formula & symmetry & system & theory & remark & result \\
\hline
Sr-Ni-Au-Ga compound SrNiAuGa & R3m & - & LDA (VWN) & - & mean density of states in a window of roughly ±0.2 eV centred on E$_{F}$ 0.528 states/eV per atom; average band velocity magnitude at E$_{F}$ 6.063 10⁵ m/s \\
Zn4S3Te & R3m & -4.5% uniaxial strain along [0001] & PBE0 & - & mean atomic volume 21.5 A^3/atom \\
Ag-Al compound Ag$_{4}$Al$_{3}$ & Immm & - & PBEsol & - & lowest zone-centre optic mode frequency (negative when imaginary) 56.02 cm⁻¹ \\
yttrium aluminum oxide YAl$_{3}$O$_{6}$ & R3 & - & PBEsol & - & static dielectric constant 14.0 \\
Co2Zn2Si & P-3m1 & - & r2SCAN & - & mean atomic volume 12.7 A^3/atom \\
cesium potassium silver antimonide Cs$_{3}$K$_{2}$AgSb$_{2}$ & R$\bar{3}$m & -1.5% (0001) biaxial strain & r²SCAN+SOC & - & mean atomic volume 40.8 A^3/atom \\
Ru-Ir compound RuIr$_{5}$ & Cmmm & +3% (001) biaxial strain & HSE06 & - & calculated energy gap 0.00 eV \\
ordered Mg$_{0.75}$Zn$_{0.25}$O & P4/nmm & -2.25% (001) biaxial strain & HSE06 & - & calculated direct gap E$_{g}$,dir 5.476 eV \\
cadmium palladium arsenide CdPd$_{5}$As & P4/mmm & - & HSE06 & - & mean atomic volume 16.1 A^3/atom \\
tungsten boride WB$_{2}$ & R$\bar{3}$m & - & PET-OMAD-S (machine-learned potential) & - & arithmetic mean of the Voigt and Reuss shear moduli 211.3 GPa; Hill-averaged Young's modulus 513.0 GPa; C$_{11}$ 502.3 GPa; C$_{12}$ 158.8 GPa; C$_{13}$ 155.0 GPa; C$_{33}$ 801.6 GPa \\
strontium indium lead chloride SrIn$_{2}$PbCl$_{6}$ & R3 & - & r2SCAN & without LO-TO splitting & highest phonon wavenumber at q = 0 (without LO–TO splitting) 237 cm⁻¹ \\
platinum germanide PtGe$_{2}$ & Pnnm & +1% (001) biaxial strain & r2SCAN & - & mean density of states in a window of roughly ±0.2 eV centred on E$_{F}$ 0.358 states/eV per atom; elastic strain energy 2.669 meV/atom; mean in-plane stress σ$_{∥}$ (positive = tensile) 2.527 GPa \\
ZnFe7N2 & I4/mmm & - & PBEsol & - & B$_{0}$ 190 GPa \\
calcium copper phosphide CaCu$_{2}$P & I$\bar{4}$m2 & - & HISS & - & calculated energy gap 0.00 eV \\
Pb$_{3}$S$_{2}$Se & C2/c & -1.6% (001) biaxial strain & r2SCAN & - & length of lattice vector a 7.278 Å; cell parameter along the b axis 12.63 Å; unit-cell edge length c 7.496 Å; ρ$_{calc}$ 7.793 g cm⁻³; average distance from each atom to its closest neighbor 2.972 Å; shortest S nearest-neighbour distance 2.945 Å \\
sodium cadmium iodide Na$_{2}$CdI$_{4}$ & Cmmm & - & PBEsol & doubtful & directional harmonic mean hole mass ⟨1/m$_{h}$*⟩⁻¹ 0.984 m_e \\